DFT results

Zr4FeCoAs2 (Pm) | r2SCAN | number of electrons in occupied 4s states per As atom 1.5 | centroid of the occupied As 4s PDOS (E_F = 0) -11.98 eV | number of electrons in occupied 4p states per As atom 3.8 | centroid of the occupied As 4p PDOS (E_F = 0) -4.12 eV
PtCuGa (C2/m) | r2SCAN | number of electrons in occupied 4p states per Ga atom 2.4 | centroid of the occupied Ga 4p PDOS (E_F = 0) -4.71 eV
delafossite-type NdCuO2 | r2SCAN | number of electrons in occupied 5d states per Nd atom 1.2 | Nd 5d-band center vs. VBM (occupied states) -3.46 eV | number of electrons in occupied 3d states per Cu atom 9.6 | Cu 3d-band center vs. VBM (occupied states) -1.04 eV | number of electrons in occupied 2p states per O atom 5.0 | O 2p-band center vs. VBM (occupied states) -3.34 eV
La2Ni3IrP4 (P-4m2) | r2SCAN | number of electrons in occupied 5d states per La atom 2.4 | number of electrons in occupied 4f states per La atom 0.2 | centroid of the occupied La 4f PDOS (E_F = 0) -2.35 eV | number of electrons in occupied 3d states per Ni atom 8.8 | centroid of the occupied Ni 3d PDOS (E_F = 0) -2.69 eV | number of electrons in occupied 5d states per Ir atom 8.0
KAuPTe3 (C2/m) | r2SCAN+rVV10 | number of electrons in occupied 5s states per Te atom 1.9 | Te 5s-band center vs. VBM (occupied states) -10.96 eV | number of electrons in occupied 5p states per Te atom 4.4 | Te 5p-band center vs. VBM (occupied states) -2.55 eV
Rb2MgHg2Se4 (C2/m) | r2SCAN+rVV10 | number of electrons in occupied 4p states per Rb atom 6.0 | Rb 4p-band center vs. VBM (occupied states) -10.86 eV | number of electrons in occupied 5d states per Hg atom 10 | Hg 5d-band center vs. VBM (occupied states) -6.59 eV | number of electrons in occupied 4p states per Se atom 5.1 | Se 4p-band center vs. VBM (occupied states) -1.85 eV
TlCeO(PO4) (C2/c) | r2SCAN | number of electrons in occupied 4f states per Ce atom 0.9 | Ce 4f-band center vs. VBM (occupied states) -1.58 eV | number of electrons in occupied 3p states per P atom 1.0 | P 3p-band center vs. VBM (occupied states) -5.05 eV | number of electrons in occupied 2p states per O atom 4.8 | O 2p-band center vs. VBM (occupied states) -2.60 eV
Cs4TlCa3Br12 (Im-3m) | r2SCAN+rVV10 | number of electrons in occupied 5p states per Cs atom 6.0 | Cs 5p-band center vs. VBM (occupied states) -7.89 eV | number of electrons in occupied 6s states per Tl atom 1.5 | Tl 6s-band center vs. VBM (occupied states) -4.83 eV | number of electrons in occupied 6p states per Tl atom 1.2 | number of electrons in occupied 4p states per Br atom 5.7
GdScSi (I4/mmm) | r2SCAN | number of electrons in occupied 3p states per Si atom 3.3 | centroid of the occupied Si 3p PDOS (E_F = 0) -2.09 eV
MgPd3Al3 (R-3m) | r2SCAN | number of electrons in occupied 4d states per Pd atom 9.4 | centroid of the occupied Pd 4d PDOS (E_F = 0) -4.07 eV | number of electrons in occupied 3p states per Al atom 2.3 | centroid of the occupied Al 3p PDOS (E_F = 0) -3.58 eV
Zn4NiSe5 (P1) | r2SCAN | number of electrons in occupied 3d states per Zn atom 10 | Zn 3d-band center vs. VBM (occupied states) -6.89 eV | number of electrons in occupied 3d states per Ni atom 8.5 | Ni 3d-band center vs. VBM (occupied states) -2.81 eV | number of electrons in occupied 4p states per Se atom 5.1 | Se 4p-band center vs. VBM (occupied states) -3.03 eV
La3Al2VO9 (C2/m) | r2SCAN+U | number of electrons in occupied 3d states per V atom 3.1 | V 3d-band center vs. VBM (occupied states) -2.62 eV | number of electrons in occupied 2p states per O atom 5.0 | O 2p-band center vs. VBM (occupied states) -4.27 eV
C12H11BrO4 (P-1) | r2SCAN+rVV10 | number of electrons in occupied 2p states per C atom 2.6 | C 2p-band center vs. VBM (occupied states) -5.68 eV | number of electrons in occupied 1s states per H atom 0.6 | H 1s-band center vs. VBM (occupied states) -6.03 eV | number of electrons in occupied 2p states per O atom 4.3 | O 2p-band center vs. VBM (occupied states) -4.94 eV
Nb2MoRu5B2 (P4/mbm) | r2SCAN | number of electrons in occupied 4d states per Nb atom 4.0 | centroid of the occupied Nb 4d PDOS (E_F = 0) -2.94 eV | number of electrons in occupied 4d states per Mo atom 5.0 | centroid of the occupied Mo 4d PDOS (E_F = 0) -3.39 eV | number of electrons in occupied 4d states per Ru atom 7.2 | centroid of the occupied Ru 4d PDOS (E_F = 0) -3.38 eV
CaMnOSe (Pnma) | r2SCAN | number of electrons in occupied 3d states per Mn atom 5.3 | Mn 3d-band center vs. VBM (occupied states) -2.14 eV | number of electrons in occupied 2p states per O atom 5.3 | O 2p-band center vs. VBM (occupied states) -3.67 eV | number of electrons in occupied 4p states per Se atom 5.3 | Se 4p-band center vs. VBM (occupied states) -2.42 eV
C13H18BrNO2 (P21) | r2SCAN+rVV10 | number of electrons in occupied 2p states per C atom 2.8 | C 2p-band center vs. VBM (occupied states) -4.41 eV | number of electrons in occupied 1s states per H atom 0.7 | H 1s-band center vs. VBM (occupied states) -5.21 eV | number of electrons in occupied 2p states per O atom 4.6 | O 2p-band center vs. VBM (occupied states) -4.04 eV
BiOF (Pnma) | r2SCAN | number of electrons in occupied 2p states per F atom 5.6 | F 2p-band center vs. VBM (occupied states) -3.47 eV
C2H9GeNO (Pnma) | r2SCAN+rVV10 | number of electrons in occupied 2p states per N atom 3.0 | N 2p-band center vs. VBM (occupied states) -4.16 eV | number of electrons in occupied 1s states per H atom 0.8 | H 1s-band center vs. VBM (occupied states) -5.13 eV | number of electrons in occupied 4s states per Ge atom 1.0 | Ge 4s-band center vs. VBM (occupied states) -9.29 eV
LaBiCu2O2S2 (P4mm) | r2SCAN | number of electrons in occupied 5d states per La atom 1.3 | La 5d-band center vs. VBM (occupied states) -4.13 eV | number of electrons in occupied 4f states per La atom 0.2 | La 4f-band center vs. VBM (occupied states) -3.06 eV | number of electrons in occupied 6s states per Bi atom 1.8 | Bi 6s-band center vs. VBM (occupied states) -9.93 eV
CsRbHfTe3 (C2/c) | r2SCAN+rVV10 | number of electrons in occupied 5p states per Cs atom 6.0 | Cs 5p-band center vs. VBM (occupied states) -8.81 eV | number of electrons in occupied 4p states per Rb atom 6.0 | Rb 4p-band center vs. VBM (occupied states) -11.36 eV | number of electrons in occupied 5d states per Hf atom 2.7 | number of electrons in occupied 5s states per Te atom 1.8
C4H10N2O (P21/c) | r2SCAN+rVV10 | number of electrons in occupied 2p states per N atom 4.1 | N 2p-band center vs. VBM (occupied states) -4.81 eV
ScRu4Sn3 (I4/mmm) | r2SCAN | number of electrons in occupied 5p states per Sn atom 2.6 | centroid of the occupied Sn 5p PDOS (E_F = 0) -4.14 eV
Ba2Mg4AlGe3 (P-4m2) | r2SCAN | number of electrons in occupied 5p states per Ba atom 6.0 | centroid of the occupied Ba 5p PDOS (E_F = 0) -13.53 eV | number of electrons in occupied 3p states per Al atom 2.8 | centroid of the occupied Al 3p PDOS (E_F = 0) -1.77 eV | number of electrons in occupied 4s states per Ge atom 1.7 | centroid of the occupied Ge 4s PDOS (E_F = 0) -8.01 eV
CH4LiN3 (P21/c) | r2SCAN+rVV10 | number of electrons in occupied 2p states per C atom 1.8 | C 2p-band center vs. VBM (occupied states) -5.73 eV | number of electrons in occupied 2p states per N atom 4.2 | N 2p-band center vs. VBM (occupied states) -3.81 eV | number of electrons in occupied 1s states per H atom 0.5 | H 1s-band center vs. VBM (occupied states) -7.12 eV
Rb2Tl2SnBr6 (C2/m) | r2SCAN+rVV10 | number of electrons in occupied 4p states per Rb atom 6.0 | Rb 4p-band center vs. VBM (occupied states) -10.17 eV | number of electrons in occupied 6s states per Tl atom 2.0 | Tl 6s-band center vs. VBM (occupied states) -4.02 eV | number of electrons in occupied 6p states per Tl atom 0.8 | number of electrons in occupied 5s states per Sn atom 1.9
UIrGe (Pnma) | r2SCAN | number of electrons in occupied 6d states per U atom 2.8 | centroid of the occupied U 6d PDOS (E_F = 0) -3.39 eV | number of electrons in occupied 5f states per U atom 2.9 | centroid of the occupied U 5f PDOS (E_F = 0) -0.99 eV | number of electrons in occupied 5d states per Ir atom 7.8 | centroid of the occupied Ir 5d PDOS (E_F = 0) -3.25 eV
cubic RuO4 | r2SCAN+rVV10 | number of electrons in occupied 4d states per Ru atom 5.0 | Ru 4d-band center vs. VBM (occupied states) -4.94 eV | number of electrons in occupied 2p states per O atom 4.5 | O 2p-band center vs. VBM (occupied states) -1.76 eV
Sc2NiZnC (P4/mmm) | r2SCAN | number of electrons in occupied 2p states per C atom 3.6 | centroid of the occupied C 2p PDOS (E_F = 0) -3.69 eV
MnCoAs2 (P-3m1) | r2SCAN | number of electrons in occupied 4p states per As atom 3.8 | centroid of the occupied As 4p PDOS (E_F = 0) -3.95 eV
LaAu2GeSi (I4mm) | r2SCAN | number of electrons in occupied 4s states per Ge atom 1.4 | centroid of the occupied Ge 4s PDOS (E_F = 0) -9.01 eV | number of electrons in occupied 4p states per Ge atom 3.0 | centroid of the occupied Ge 4p PDOS (E_F = 0) -3.49 eV | number of electrons in occupied 3p states per Si atom 3.0 | centroid of the occupied Si 3p PDOS (E_F = 0) -4.02 eV
C28H28N2O4 (P-1) | r2SCAN+rVV10 | number of electrons in occupied 2p states per N atom 3.2 | N 2p-band center vs. VBM (occupied states) -4.68 eV
MnIr3 (Pmm2) | r2SCAN | number of electrons in occupied 3d states per Mn atom 5.6 | centroid of the occupied Mn 3d PDOS (E_F = 0) -2.94 eV | number of electrons in occupied 5d states per Ir atom 7.9 | centroid of the occupied Ir 5d PDOS (E_F = 0) -3.79 eV